With r2SCAN+rVV10, we obtain for the band of the symmetric Si-C stretch of CH3 bonded to Si (mixed with the rock of CH3 bonded to Si; motion of the slab's own bonds; one mode per cell) on amorphous SiO2 with 4.1 Si-CH3 per nm² (1.5 nm² cell) (remark: one small patch, and a learned potential made the glass; less sure, as it couples to atoms that were held) an assigned motion's contribution to the vibrational band of 56 %.